Calculated properties

Pt₂MnSc (space group P4/mmm), -3.6% biaxial strain in the (001) plane by PBEsol+DMFT → maximum PM-phase persistent d-shell moment 3.521 μ_B, largest instantaneous d-shell magnetic moment 3.674 μ_B
PtCo (space group P3̄m1) by PBEsol → a-axis lattice constant 2.659 Å, unit-cell edge length c 8.530 Å, ρ_calc 16.15 g/cm^3, mean distance to the closest neighbouring atom 2.502 Å, smallest first-neighbour distance of cobalt 2.394 Å, longest Co bond length in the first coordination shell 2.659 Å; vs experiment: PtCo (phase not stated): density 15.74 g/cm³ (annealed, partially ordered)